Relaxed structures from a DFT study of the etch step (*N)2(*NH)Si(OH) + H2O(g) → (*N)2Si(OH)2···*NH2 (H2O adding across the Si-N back bond (to *NH), with a neighbouring group of the surface as the proton's relay) on amorphous Si3N4 with 4.3 NH2 and 4.3 NH per nm²

They can include metastable forms, forms that only their symmetry keeps from distorting, and reference structures, such as a clean host or a free molecule. Many lattices were held, and may come from another functional. Learned potentials proposed many of the starting structures, and made any amorphous part.

A slab (29 H, 45 N, 2 O and 31 Si atoms), relaxed in r2SCAN+rVV10 with the first 39 atoms held:
107
Lattice="10.7284 0 0 0.5929 10.8538 0 0 0 25" pbc="T T F"
H 2.188 4.547 6
H 5.754 2.33 6.18
H 10.494 4.261 6.169
H 3.997 7.335 6.398
H 6.981 8.052 6.418
H 3.483 2.948 6.589
H 6.258 10.457 6.727
H 5.228 4.859 6.786
Si 1.007 4.577 6.898
H 1.956 8.568 7.009
H 10.335 1.802 7.179
N 3.734 6.919 7.282
Si 5.192 1.868 7.478
N 3.711 2.662 7.536
N 8.811 6.255 7.483
H 2.967 10.382 7.474
N 5.474 0.144 7.553
H 8.732 0.884 7.606
H 11.187 8.916 7.608
N 0.959 6.191 7.706
Si 7.428 7.49 7.714
N 8.138 0.096 7.828
Si 4.791 5.75 7.882
Si 2.231 7.385 7.867
N 10.335 8.554 8.019
N 1.193 3.546 8.275
Si 10.277 6.88 8.401
N 3.258 10.443 8.433
Si 10.619 2.415 8.501
N 6.178 6.616 8.522
Si 6.697 0.455 8.707
N 6.376 2.136 8.839
Si 2.889 3.427 8.774
Si 9.291 9.658 8.783
Si 8.696 4.95 8.914
N 7.897 8.588 8.904
N 9.094 3.269 8.985
N 3.942 4.813 9.137
N 2.371 7.853 9.543
Si 2.259 0.796 9.614
N 0.537 1.138 9.564
Si 3.484 9.26 9.63
Si 7.499 3.029 9.823
N 9.805 5.957 9.789
N 7.272 4.738 9.887
N 3.074 2.264 9.996
N 4.98 8.634 10.01
Si 6.641 8.913 10.042
Si 6.426 6.2 10.218
N 7.102 10.529 10.341
N 9.643 10.515 10.319
Si 3.914 5.104 10.825
N 3.412 10.558 10.807
Si 10.523 0.262 10.898
Si 1.953 7.073 11.105
N 7.052 7.584 11.091
N 5.011 6.29 11.245
N 2.283 5.349 11.265
N 7.792 2.439 11.428
Si 10.026 5.743 11.454
Si 8.419 10.34 11.516
Si 3.644 2.46 11.619
N 4.626 3.806 11.627
Si 4.696 7.945 11.623
N 0.963 9.68 11.613
N 11.096 7.058 11.766
N 10.512 4.114 11.855
N 3.029 7.993 12.148
N 4.738 1.274 12.194
Si 4.384 10.708 12.241
N 10.476 1.348 12.273
Si 9.424 2.761 12.268
Si 1.461 4.27 12.405
Si 10.627 8.582 12.433
N 8.947 8.87 12.388
Si 6.436 1.766 12.492
H 4.987 4.058 12.542
N 8.695 6.009 12.498
N 2.214 2.7 12.574
Si 7.909 7.51 12.554
N 5.272 9.284 12.58
Si 2.143 9.369 12.841
N 7.37 0.399 12.901
Si 1.266 1.408 13.227
H 8.614 5.368 13.278
N 2.955 10.836 13.321
H 5.641 9.131 13.512
H 7.724 10.668 13.693
O 6.222 2.801 13.756
N 8.922 3.107 13.913
N 1.61 5.002 13.95
N 0.856 8.828 13.88
H 7.074 3.244 13.973
H 1.368 5.978 14.048
N 7.043 7.602 14.041
H 8.682 2.242 14.394
H 9.707 3.494 14.433
H 6.566 6.784 14.396
H 0.945 8.19 14.658
N 0.803 1.868 14.827
H 1.363 4.463 14.768
H 7.454 8.124 14.803
H 3.872 0.341 14.915
H 5.038 1.333 14.962
O 4.762 0.462 15.283
H 0.108 1.266 15.255
H 1.595 1.918 15.46

A slab (29 H, 45 N, 2 O and 31 Si atoms), relaxed in r2SCAN+rVV10 with the first 39 atoms held:
107
Lattice="10.7284 0 0 0.5929 10.8538 0 0 0 25" pbc="T T F"
H 2.188 4.547 6
H 5.754 2.33 6.18
H 10.494 4.261 6.169
H 3.997 7.335 6.398
H 6.981 8.052 6.418
H 3.483 2.948 6.589
H 6.258 10.457 6.727
H 5.228 4.859 6.786
Si 1.007 4.577 6.898
H 1.956 8.568 7.009
H 10.335 1.802 7.179
N 3.734 6.919 7.282
Si 5.192 1.868 7.478
N 3.711 2.662 7.536
N 8.811 6.255 7.483
H 2.967 10.382 7.474
N 5.474 0.144 7.553
H 8.732 0.884 7.606
H 11.187 8.916 7.608
N 0.959 6.191 7.706
Si 7.428 7.49 7.714
N 8.138 0.096 7.828
Si 4.791 5.75 7.882
Si 2.231 7.385 7.867
N 10.335 8.554 8.019
N 1.193 3.546 8.275
Si 10.277 6.88 8.401
N 3.258 10.443 8.433
Si 10.619 2.415 8.501
N 6.178 6.616 8.522
Si 6.697 0.455 8.707
N 6.376 2.136 8.839
Si 2.889 3.427 8.774
Si 9.291 9.658 8.783
Si 8.696 4.95 8.914
N 7.897 8.588 8.904
N 9.094 3.269 8.985
N 3.942 4.813 9.137
N 2.371 7.853 9.543
Si 2.253 0.795 9.616
N 0.531 1.145 9.573
Si 3.476 9.261 9.634
Si 7.503 3.024 9.835
N 9.802 5.961 9.784
N 7.271 4.734 9.886
N 3.069 2.262 9.99
N 4.974 8.64 10.03
Si 6.635 8.889 10.039
Si 6.428 6.193 10.221
N 9.64 10.535 10.314
N 7.088 10.51 10.353
Si 3.923 5.098 10.833
N 3.391 10.553 10.81
Si 10.517 0.289 10.914
Si 1.957 7.073 11.104
N 7.065 7.574 11.087
N 5.012 6.292 11.243
N 2.295 5.356 11.269
N 7.782 2.438 11.446
Si 10.036 5.744 11.447
Si 8.409 10.308 11.461
Si 3.634 2.449 11.613
N 4.624 3.796 11.646
Si 4.691 7.944 11.638
N 0.946 9.696 11.617
N 11.094 7.074 11.742
N 10.539 4.112 11.808
N 4.734 1.25 12.136
N 3.021 8.002 12.155
Si 4.364 10.71 12.247
N 10.432 1.358 12.302
Si 9.409 2.82 12.305
Si 1.463 4.269 12.396
Si 10.618 8.584 12.424
N 8.928 8.889 12.387
Si 6.358 1.923 12.534
N 8.721 6.013 12.504
N 2.201 2.688 12.561
H 4.966 4.028 12.581
Si 7.907 7.491 12.564
N 5.277 9.285 12.606
Si 2.126 9.377 12.845
N 7.279 0.388 12.927
Si 1.252 1.414 13.238
H 8.643 5.32 13.248
N 2.938 10.838 13.326
H 8.087 0.669 13.495
H 7.302 10.638 13.532
H 5.458 9.095 13.587
O 6.203 2.783 13.834
N 8.871 3.207 13.867
N 1.612 5.004 13.939
N 0.834 8.827 13.877
H 1.41 5.992 14.004
N 7.037 7.544 14.046
H 7.873 3.14 14.123
H 6.777 6.665 14.475
H 9.538 3.227 14.624
H 1.244 4.501 14.735
H 0.92 8.183 14.651
H 5.581 1.418 14.84
N 0.763 1.9 14.819
H 7.318 8.207 14.756
O 5.381 0.494 15.144
H 4.419 0.451 15.166
H 10.766 1.331 15.24
H 1.53 1.979 15.477

A slab (29 H, 45 N, 2 O and 31 Si atoms), relaxed in r2SCAN+rVV10 with the first 39 atoms held:
107
Lattice="10.7284 0 0 0.5929 10.8538 0 0 0 25" pbc="T T F"
H 2.188 4.547 6
H 5.754 2.33 6.18
H 10.494 4.261 6.169
H 3.997 7.335 6.398
H 6.981 8.052 6.418
H 3.483 2.948 6.589
H 6.258 10.457 6.727
H 5.228 4.859 6.786
Si 1.007 4.577 6.898
H 1.956 8.568 7.009
H 10.335 1.802 7.179
N 3.734 6.919 7.282
Si 5.192 1.868 7.478
N 3.711 2.662 7.536
N 8.811 6.255 7.483
H 2.967 10.382 7.474
N 5.474 0.144 7.553
H 8.732 0.884 7.606
H 11.187 8.916 7.608
N 0.959 6.191 7.706
Si 7.428 7.49 7.714
N 8.138 0.096 7.828
Si 4.791 5.75 7.882
Si 2.231 7.385 7.867
N 10.335 8.554 8.019
N 1.193 3.546 8.275
Si 10.277 6.88 8.401
N 3.258 10.443 8.433
Si 10.619 2.415 8.501
N 6.178 6.616 8.522
Si 6.697 0.455 8.707
N 6.376 2.136 8.839
Si 2.889 3.427 8.774
Si 9.291 9.658 8.783
Si 8.696 4.95 8.914
N 7.897 8.588 8.904
N 9.094 3.269 8.985
N 3.942 4.813 9.137
N 2.371 7.853 9.543
Si 2.253 0.794 9.615
N 0.533 1.145 9.571
Si 3.477 9.261 9.633
Si 7.503 3.024 9.835
N 9.803 5.953 9.782
N 7.27 4.733 9.885
N 3.069 2.262 9.988
N 4.975 8.639 10.025
Si 6.636 8.892 10.039
Si 6.431 6.194 10.221
N 9.642 10.537 10.314
N 7.09 10.513 10.353
Si 3.927 5.097 10.832
N 3.393 10.553 10.809
Si 10.518 0.295 10.913
Si 1.956 7.077 11.105
N 7.065 7.577 11.088
N 5.015 6.291 11.247
N 2.306 5.36 11.293
N 7.782 2.44 11.447
Si 10.038 5.752 11.449
Si 8.411 10.314 11.463
Si 3.635 2.448 11.609
N 4.629 3.793 11.637
Si 4.692 7.946 11.634
N 0.949 9.711 11.628
N 11.085 7.093 11.703
N 10.536 4.12 11.83
N 4.734 1.25 12.136
N 3.024 7.999 12.158
Si 4.362 10.709 12.248
N 10.435 1.367 12.297
Si 9.405 2.819 12.31
Si 1.454 4.274 12.402
Si 10.622 8.586 12.417
N 8.93 8.897 12.389
Si 6.356 1.925 12.533
N 8.717 6.018 12.499
N 2.206 2.691 12.56
H 5.002 4.012 12.563
Si 7.91 7.5 12.562
N 5.278 9.286 12.601
N 7.28 0.395 12.932
Si 2.122 9.372 12.855
Si 1.253 1.416 13.236
H 8.671 5.356 13.27
N 2.938 10.838 13.329
H 8.088 0.68 13.498
H 7.308 10.642 13.54
H 5.493 9.095 13.575
O 6.189 2.805 13.82
N 8.862 3.17 13.878
N 1.467 5.082 13.926
N 0.84 8.787 13.876
N 7.034 7.561 14.045
H 7.861 3.155 14.124
H 2.261 5.687 14.093
H 6.731 6.679 14.439
H 0.949 8.03 14.539
H 9.523 3.284 14.631
H 1.292 4.502 14.737
H 5.559 1.439 14.837
N 0.753 1.895 14.814
H 7.389 8.157 14.78
H 4.401 0.459 15.139
O 5.363 0.517 15.146
H 10.691 1.384 15.188
H 1.494 1.892 15.506

A slab (29 H, 45 N, 2 O and 31 Si atoms), relaxed in r2SCAN+rVV10 with the first 39 atoms held:
107
Lattice="10.7284 0 0 0.5929 10.8538 0 0 0 25" pbc="T T F"
H 2.188 4.547 6
H 5.754 2.33 6.18
H 10.494 4.261 6.169
H 3.997 7.335 6.398
H 6.981 8.052 6.418
H 3.483 2.948 6.589
H 6.258 10.457 6.727
H 5.228 4.859 6.786
Si 1.007 4.577 6.898
H 1.956 8.568 7.009
H 10.335 1.802 7.179
N 3.734 6.919 7.282
Si 5.192 1.868 7.478
N 3.711 2.662 7.536
N 8.811 6.255 7.483
H 2.967 10.382 7.474
N 5.474 0.144 7.553
H 8.732 0.884 7.606
H 11.187 8.916 7.608
N 0.959 6.191 7.706
Si 7.428 7.49 7.714
N 8.138 0.096 7.828
Si 4.791 5.75 7.882
Si 2.231 7.385 7.867
N 10.335 8.554 8.019
N 1.193 3.546 8.275
Si 10.277 6.88 8.401
N 3.258 10.443 8.433
Si 10.619 2.415 8.501
N 6.178 6.616 8.522
Si 6.697 0.455 8.707
N 6.376 2.136 8.839
Si 2.889 3.427 8.774
Si 9.291 9.658 8.783
Si 8.696 4.95 8.914
N 7.897 8.588 8.904
N 9.094 3.269 8.985
N 3.942 4.813 9.137
N 2.371 7.853 9.543
Si 2.212 0.773 9.627
N 0.487 1.076 9.584
Si 3.513 9.248 9.628
Si 7.542 2.992 9.778
N 9.824 5.941 9.771
N 7.296 4.71 9.946
N 3.058 2.231 10.003
N 5.033 8.661 10.062
Si 6.727 8.961 10.145
Si 6.468 6.216 10.212
N 7.026 10.668 10.301
N 9.589 10.41 10.411
Si 3.975 5.042 10.846
N 3.306 10.507 10.834
Si 10.526 0.102 10.958
Si 1.944 7.009 11.112
N 7.161 7.579 11.123
N 8.139 2.134 11.16
Si 7.732 0.412 11.252
N 2.339 5.288 11.288
N 5.064 6.257 11.253
Si 10.031 5.633 11.418
Si 3.655 2.377 11.641
N 4.654 3.708 11.614
Si 4.686 7.903 11.634
N 10.578 4.006 11.702
N 11.085 6.921 11.828
N 0.854 9.519 11.781
Si 9.56 2.64 12.146
N 3.022 7.918 12.151
N 10.54 1.224 12.309
Si 4.224 10.585 12.308
N 4.565 1.131 12.368
H 5.267 3.827 12.414
Si 1.46 4.175 12.363
N 8.691 5.774 12.472
N 2.216 2.626 12.592
N 5.222 9.217 12.622
H 8.143 4.946 12.66
Si 7.843 7.242 12.659
Si 10.627 8.358 12.673
N 7.284 0.23 12.919
Si 2.106 9.224 12.938
N 8.995 8.416 13.081
Si 1.291 1.32 13.31
H 8.583 9.328 13.295
N 2.862 10.701 13.405
H 8.062 0.449 13.544
Si 5.886 1.128 13.473
H 5.552 9.074 13.57
O 6.259 2.668 13.837
N 8.942 3 13.759
H 7.252 2.849 13.857
H 5.983 6.386 13.86
N 6.693 7.104 13.934
N 1.313 4.773 13.989
N 0.963 8.583 14.034
H 9.232 3.924 14.069
H 0.905 5.698 14.066
H 9.37 2.352 14.424
H 2.188 4.768 14.503
O 5.433 0.285 14.814
H 1.115 7.94 14.795
N 0.81 1.726 14.907
H 7.081 7.102 14.868
H 0.914 2.697 15.179
H 4.664 0.629 15.278
H 1.067 1.093 15.65

A slab (29 H, 45 N, 2 O and 31 Si atoms), relaxed in r2SCAN+rVV10 with the first 39 atoms held:
107
Lattice="10.7284 0 0 0.5929 10.8538 0 0 0 25" pbc="T T F"
H 2.188 4.547 6
H 5.754 2.33 6.18
H 10.494 4.261 6.169
H 3.997 7.335 6.398
H 6.981 8.052 6.418
H 3.483 2.948 6.589
H 6.258 10.457 6.727
H 5.228 4.859 6.786
Si 1.007 4.577 6.898
H 1.956 8.568 7.009
H 10.335 1.802 7.179
N 3.734 6.919 7.282
Si 5.192 1.868 7.478
N 3.711 2.662 7.536
N 8.811 6.255 7.483
H 2.967 10.382 7.474
N 5.474 0.144 7.553
H 8.732 0.884 7.606
H 11.187 8.916 7.608
N 0.959 6.191 7.706
Si 7.428 7.49 7.714
N 8.138 0.096 7.828
Si 4.791 5.75 7.882
Si 2.231 7.385 7.867
N 10.335 8.554 8.019
N 1.193 3.546 8.275
Si 10.277 6.88 8.401
N 3.258 10.443 8.433
Si 10.619 2.415 8.501
N 6.178 6.616 8.522
Si 6.697 0.455 8.707
N 6.376 2.136 8.839
Si 2.889 3.427 8.774
Si 9.291 9.658 8.783
Si 8.696 4.95 8.914
N 7.897 8.588 8.904
N 9.094 3.269 8.985
N 3.942 4.813 9.137
N 2.371 7.853 9.543
Si 2.265 0.794 9.619
N 0.542 1.139 9.561
Si 3.488 9.261 9.631
Si 7.499 3.03 9.829
N 9.796 5.968 9.784
N 7.273 4.743 9.888
N 3.084 2.261 9.996
N 4.979 8.621 9.998
Si 6.637 8.92 10.041
Si 6.426 6.203 10.218
N 7.101 10.534 10.349
N 9.644 10.515 10.311
Si 3.93 5.084 10.828
N 3.425 10.557 10.813
Si 10.521 0.266 10.891
Si 1.973 7.05 11.098
N 7.027 7.598 11.112
N 5.013 6.279 11.248
N 2.302 5.326 11.282
N 7.799 2.456 11.433
Si 10.019 5.742 11.438
Si 8.422 10.326 11.516
Si 3.658 2.446 11.621
N 4.647 3.786 11.619
Si 4.711 7.94 11.621
N 0.967 9.679 11.603
N 10.5 4.113 11.808
N 0.388 7.03 11.755
N 3.034 7.981 12.14
N 4.742 1.266 12.229
N 10.482 1.355 12.264
Si 9.424 2.756 12.252
N 8.984 8.852 12.348
Si 4.379 10.704 12.271
Si 1.427 4.232 12.369
Si 10.648 8.557 12.389
Si 6.449 1.745 12.525
H 5.068 4.02 12.513
N 8.705 6.02 12.5
N 2.214 2.694 12.562
Si 7.926 7.524 12.556
N 5.237 9.271 12.602
Si 2.148 9.357 12.825
N 7.311 0.324 12.893
Si 1.275 1.388 13.239
H 8.565 5.348 13.243
N 2.93 10.823 13.32
H 5.844 9.157 13.406
H 7.8 0.161 13.777
O 6.286 2.816 13.753
N 8.992 3.143 13.909
H 7.157 3.234 13.946
N 0.857 8.783 13.864
N 1.316 4.815 14.007
H 0.965 5.762 14.099
N 7.109 7.688 14.059
H 9.702 3.731 14.338
H 8.877 2.323 14.502
H 2.181 4.74 14.533
H 6.599 6.919 14.47
H 0.99 8.069 14.568
H 7.57 8.238 14.772
H 10.3 10.037 14.774
N 0.83 1.664 14.893
H 0.693 2.642 15.132
H 9.945 0.589 15.229
O 9.816 10.78 15.185
H 1.531 1.281 15.518

A slab (29 H, 45 N, 2 O and 31 Si atoms), relaxed in r2SCAN+rVV10 with the first 39 atoms held:
107
Lattice="10.7284 0 0 0.5929 10.8538 0 0 0 25" pbc="T T F"
H 2.188 4.547 6
H 5.754 2.33 6.18
H 10.494 4.261 6.169
H 3.997 7.335 6.398
H 6.981 8.052 6.418
H 3.483 2.948 6.589
H 6.258 10.457 6.727
H 5.228 4.859 6.786
Si 1.007 4.577 6.898
H 1.956 8.568 7.009
H 10.335 1.802 7.179
N 3.734 6.919 7.282
Si 5.192 1.868 7.478
N 3.711 2.662 7.536
N 8.811 6.255 7.483
H 2.967 10.382 7.474
N 5.474 0.144 7.553
H 8.732 0.884 7.606
H 11.187 8.916 7.608
N 0.959 6.191 7.706
Si 7.428 7.49 7.714
N 8.138 0.096 7.828
Si 4.791 5.75 7.882
Si 2.231 7.385 7.867
N 10.335 8.554 8.019
N 1.193 3.546 8.275
Si 10.277 6.88 8.401
N 3.258 10.443 8.433
Si 10.619 2.415 8.501
N 6.178 6.616 8.522
Si 6.697 0.455 8.707
N 6.376 2.136 8.839
Si 2.889 3.427 8.774
Si 9.291 9.658 8.783
Si 8.696 4.95 8.914
N 7.897 8.588 8.904
N 9.094 3.269 8.985
N 3.942 4.813 9.137
N 2.371 7.853 9.543
Si 2.264 0.796 9.619
N 0.542 1.145 9.567
Si 3.485 9.262 9.629
Si 7.502 3.025 9.828
N 9.801 5.955 9.786
N 7.273 4.736 9.892
N 3.084 2.261 9.994
N 4.978 8.627 10.004
Si 6.638 8.913 10.039
Si 6.426 6.198 10.22
N 7.094 10.53 10.337
N 9.641 10.536 10.313
Si 3.92 5.095 10.826
N 3.422 10.557 10.809
Si 10.521 0.282 10.9
Si 1.957 7.068 11.096
N 7.041 7.589 11.098
N 5.01 6.286 11.249
N 2.295 5.348 11.281
N 7.8 2.424 11.43
Si 10.026 5.747 11.451
Si 8.414 10.36 11.5
Si 3.642 2.453 11.625
N 4.632 3.795 11.618
Si 4.693 7.946 11.617
N 0.96 9.696 11.609
N 11.095 7.068 11.72
N 10.511 4.118 11.851
N 4.732 1.271 12.229
N 3.023 7.987 12.151
N 10.465 1.354 12.282
Si 9.425 2.769 12.28
Si 4.366 10.709 12.268
Si 1.451 4.269 12.404
Si 10.628 8.577 12.388
N 8.954 8.888 12.36
Si 6.427 1.788 12.508
H 5.028 4.035 12.523
N 8.702 6.029 12.5
Si 7.918 7.529 12.549
N 2.207 2.697 12.56
N 5.259 9.279 12.589
Si 2.134 9.369 12.836
N 7.344 0.393 12.913
Si 1.264 1.415 13.248
H 8.651 5.412 13.301
N 2.929 10.831 13.318
H 5.678 9.088 13.496
H 7.576 10.603 13.612
O 6.25 2.871 13.721
N 8.934 3.162 13.916
H 7.118 3.296 13.918
N 1.464 5.052 13.944
N 0.843 8.779 13.868
H 2.13 5.806 14.051
N 7.083 7.679 14.058
H 8.79 0.146 14.334
H 9.698 3.637 14.392
H 6.58 6.874 14.411
H 8.746 2.338 14.484
H 0.965 8 14.506
H 1.49 4.437 14.748
N 0.787 1.887 14.827
H 7.639 8.078 14.806
H 10.495 10.1 14.852
H 10.738 1.337 15.199
O 9.852 10.776 15.155
H 1.55 1.862 15.495

A slab (29 H, 45 N, 2 O and 31 Si atoms), relaxed in r2SCAN+rVV10 with the first 39 atoms held:
107
Lattice="10.7284 0 0 0.5929 10.8538 0 0 0 25" pbc="T T F"
H 2.188 4.547 6
H 5.754 2.33 6.18
H 10.494 4.261 6.169
H 3.997 7.335 6.398
H 6.981 8.052 6.418
H 3.483 2.948 6.589
H 6.258 10.457 6.727
H 5.228 4.859 6.786
Si 1.007 4.577 6.898
H 1.956 8.568 7.009
H 10.335 1.802 7.179
N 3.734 6.919 7.282
Si 5.192 1.868 7.478
N 3.711 2.662 7.536
N 8.811 6.255 7.483
H 2.967 10.382 7.474
N 5.474 0.144 7.553
H 8.732 0.884 7.606
H 11.187 8.916 7.608
N 0.959 6.191 7.706
Si 7.428 7.49 7.714
N 8.138 0.096 7.828
Si 4.791 5.75 7.882
Si 2.231 7.385 7.867
N 10.335 8.554 8.019
N 1.193 3.546 8.275
Si 10.277 6.88 8.401
N 3.258 10.443 8.433
Si 10.619 2.415 8.501
N 6.178 6.616 8.522
Si 6.697 0.455 8.707
N 6.376 2.136 8.839
Si 2.889 3.427 8.774
Si 9.291 9.658 8.783
Si 8.696 4.95 8.914
N 7.897 8.588 8.904
N 9.094 3.269 8.985
N 3.942 4.813 9.137
N 2.371 7.853 9.543
Si 2.264 0.797 9.619
N 0.543 1.142 9.562
Si 3.485 9.263 9.629
Si 7.503 3.023 9.83
N 9.797 5.965 9.785
N 7.276 4.737 9.899
N 3.078 2.266 10.002
N 4.978 8.627 10.001
Si 6.637 8.914 10.039
Si 6.424 6.199 10.219
N 7.096 10.53 10.337
N 9.644 10.535 10.312
Si 3.922 5.092 10.826
N 3.424 10.558 10.808
Si 10.528 0.276 10.899
Si 1.962 7.06 11.101
N 7.037 7.59 11.101
N 5.008 6.287 11.248
N 2.294 5.336 11.276
N 7.806 2.418 11.43
Si 10.017 5.745 11.444
Si 8.418 10.358 11.499
Si 3.648 2.457 11.631
N 4.644 3.795 11.615
Si 4.695 7.947 11.616
N 0.958 9.677 11.595
N 10.5 4.117 11.824
N 11.103 7.045 11.755
N 3.026 7.988 12.146
N 4.734 1.272 12.233
N 10.489 1.348 12.278
Si 9.436 2.75 12.277
Si 4.365 10.711 12.271
Si 1.429 4.25 12.385
Si 10.629 8.572 12.394
N 8.956 8.88 12.357
Si 6.434 1.782 12.514
H 5.05 4.035 12.516
N 8.713 6.037 12.514
N 2.221 2.717 12.583
Si 7.913 7.531 12.552
N 5.258 9.282 12.588
Si 2.137 9.371 12.823
N 7.352 0.388 12.913
H 8.56 5.357 13.248
Si 1.289 1.423 13.291
N 2.924 10.826 13.309
H 5.676 9.094 13.495
H 7.604 10.603 13.625
O 6.27 2.868 13.725
N 8.966 3.165 13.915
H 7.151 3.263 13.933
N 0.846 8.802 13.865
N 1.341 4.885 14.001
H 0.982 5.831 14.067
N 7.074 7.683 14.057
H 8.812 0.179 14.349
H 9.703 3.726 14.337
H 6.547 6.891 14.405
H 8.861 2.352 14.52
H 2.21 4.834 14.522
H 0.975 8.097 14.579
H 7.626 8.074 14.812
N 0.916 1.839 14.889
H 10.507 10.124 14.857
H 0.948 2.818 15.138
O 9.853 10.781 15.173
H 0.174 1.336 15.364

A slab (29 H, 45 N, 2 O and 31 Si atoms), relaxed in r2SCAN+rVV10 with the first 39 atoms held:
107
Lattice="10.7284 0 0 0.5929 10.8538 0 0 0 25" pbc="T T F"
H 2.188 4.547 6
H 5.754 2.33 6.18
H 10.494 4.261 6.169
H 3.997 7.335 6.398
H 6.981 8.052 6.418
H 3.483 2.948 6.589
H 6.258 10.457 6.727
H 5.228 4.859 6.786
Si 1.007 4.577 6.898
H 1.956 8.568 7.009
H 10.335 1.802 7.179
N 3.734 6.919 7.282
Si 5.192 1.868 7.478
N 3.711 2.662 7.536
N 8.811 6.255 7.483
H 2.967 10.382 7.474
N 5.474 0.144 7.553
H 8.732 0.884 7.606
H 11.187 8.916 7.608
N 0.959 6.191 7.706
Si 7.428 7.49 7.714
N 8.138 0.096 7.828
Si 4.791 5.75 7.882
Si 2.231 7.385 7.867
N 10.335 8.554 8.019
N 1.193 3.546 8.275
Si 10.277 6.88 8.401
N 3.258 10.443 8.433
Si 10.619 2.415 8.501
N 6.178 6.616 8.522
Si 6.697 0.455 8.707
N 6.376 2.136 8.839
Si 2.889 3.427 8.774
Si 9.291 9.658 8.783
Si 8.696 4.95 8.914
N 7.897 8.588 8.904
N 9.094 3.269 8.985
N 3.942 4.813 9.137
N 2.371 7.853 9.543
Si 2.263 0.796 9.617
N 0.54 1.139 9.565
Si 3.485 9.261 9.629
Si 7.497 3.032 9.819
N 9.803 5.959 9.789
N 7.272 4.741 9.886
N 3.08 2.264 9.999
N 4.979 8.626 9.999
Si 6.638 8.918 10.04
Si 6.424 6.202 10.217
N 7.102 10.533 10.344
N 9.644 10.513 10.314
Si 3.916 5.097 10.826
N 3.425 10.559 10.807
Si 10.523 0.26 10.895
Si 1.958 7.068 11.102
N 7.04 7.591 11.099
N 5.01 6.285 11.246
N 2.285 5.342 11.265
N 7.787 2.447 11.422
Si 10.028 5.741 11.452
Si 8.424 10.333 11.514
Si 3.642 2.454 11.629
N 4.629 3.799 11.631
Si 4.697 7.945 11.617
N 0.965 9.676 11.607
N 10.509 4.111 11.847
N 11.103 7.05 11.765
N 3.03 7.992 12.142
N 4.737 1.273 12.225
N 10.47 1.346 12.269
Si 9.423 2.756 12.262
Si 4.376 10.707 12.261
Si 1.458 4.263 12.401
Si 10.636 8.576 12.425
N 8.96 8.866 12.379
Si 6.44 1.762 12.486
H 4.984 4.058 12.546
N 8.702 6.017 12.503
Si 7.916 7.517 12.55
N 2.208 2.694 12.575
N 5.259 9.281 12.583
Si 2.144 9.368 12.838
N 7.369 0.391 12.883
Si 1.261 1.398 13.228
H 8.601 5.364 13.269
N 2.94 10.835 13.312
H 5.758 9.122 13.453
O 6.276 2.813 13.755
H 7.929 10.766 13.773
N 8.931 3.126 13.908
H 7.14 3.278 13.894
N 0.858 8.819 13.876
N 1.599 4.983 13.954
N 7.058 7.651 14.046
H 1.324 5.948 14.069
H 8.699 2.289 14.443
H 9.708 3.555 14.403
H 6.515 6.866 14.38
H 0.956 8.168 14.642
N 0.776 1.842 14.828
H 1.366 4.417 14.758
H 7.571 8.068 14.811
H 10.745 1.279 15.198
H 6.537 1.683 15.249
H 1.547 1.783 15.485
O 7.02 1.025 15.784
H 6.644 1.084 16.666

A slab (29 H, 45 N, 2 O and 31 Si atoms), relaxed in r2SCAN+rVV10 with the first 39 atoms held:
107
Lattice="10.7284 0 0 0.5929 10.8538 0 0 0 25" pbc="T T F"
H 2.188 4.547 6
H 5.754 2.33 6.18
H 10.494 4.261 6.169
H 3.997 7.335 6.398
H 6.981 8.052 6.418
H 3.483 2.948 6.589
H 6.258 10.457 6.727
H 5.228 4.859 6.786
Si 1.007 4.577 6.898
H 1.956 8.568 7.009
H 10.335 1.802 7.179
N 3.734 6.919 7.282
Si 5.192 1.868 7.478
N 3.711 2.662 7.536
N 8.811 6.255 7.483
H 2.967 10.382 7.474
N 5.474 0.144 7.553
H 8.732 0.884 7.606
H 11.187 8.916 7.608
N 0.959 6.191 7.706
Si 7.428 7.49 7.714
N 8.138 0.096 7.828
Si 4.791 5.75 7.882
Si 2.231 7.385 7.867
N 10.335 8.554 8.019
N 1.193 3.546 8.275
Si 10.277 6.88 8.401
N 3.258 10.443 8.433
Si 10.619 2.415 8.501
N 6.178 6.616 8.522
Si 6.697 0.455 8.707
N 6.376 2.136 8.839
Si 2.889 3.427 8.774
Si 9.291 9.658 8.783
Si 8.696 4.95 8.914
N 7.897 8.588 8.904
N 9.094 3.269 8.985
N 3.942 4.813 9.137
N 2.371 7.853 9.543
Si 2.235 0.788 9.615
N 0.517 1.133 9.561
Si 3.468 9.256 9.631
Si 7.531 3.027 9.797
N 9.806 5.937 9.778
N 7.259 4.728 9.872
N 3.06 2.244 10.001
N 4.962 8.635 10.044
Si 6.631 8.893 10.047
Si 6.425 6.188 10.215
N 9.612 10.572 10.323
N 7.054 10.529 10.358
Si 3.947 5.06 10.846
N 3.33 10.532 10.816
Si 10.512 0.284 10.916
Si 1.944 7.062 11.096
N 7.068 7.564 11.069
N 2.328 5.354 11.303
N 5.02 6.269 11.254
N 8.042 2.518 11.372
Si 10.041 5.747 11.445
Si 8.363 10.403 11.477
Si 3.627 2.419 11.637
N 4.64 3.734 11.604
Si 4.658 7.913 11.64
N 0.895 9.685 11.636
N 11.066 7.093 11.671
N 10.598 4.153 11.868
H 7.286 2.745 12.039
N 2.985 7.977 12.17
N 4.528 1.159 12.346
N 10.505 1.363 12.29
Si 9.532 2.829 12.286
Si 4.206 10.609 12.297
Si 1.503 4.294 12.442
Si 10.549 8.571 12.388
N 8.867 8.933 12.379
H 5.194 3.85 12.46
N 8.716 6.026 12.497
N 2.212 2.695 12.607
Si 7.883 7.505 12.551
N 5.223 9.241 12.62
Si 2.024 9.303 12.889
N 7.322 0.44 13.039
H 8.073 1.097 13.326
Si 1.258 1.4 13.262
H 8.718 5.415 13.309
N 2.826 10.752 13.382
Si 5.76 1.382 13.509
H 5.412 9.063 13.6
H 7.98 10.536 13.724
O 6.156 2.867 13.758
N 8.873 3.037 13.848
N 0.736 8.703 13.879
H 7.865 3.145 14.025
N 1.52 5.12 13.959
N 7.018 7.508 14.037
H 2.361 5.65 14.151
H 6.799 6.621 14.469
H 0.841 7.886 14.47
H 9.48 3.09 14.651
H 7.196 8.213 14.735
O 5.441 0.381 14.794
N 0.756 1.899 14.841
H 1.275 4.561 14.767
H 4.627 0.571 15.27
H 0.075 1.281 15.27
H 1.524 2.017 15.492
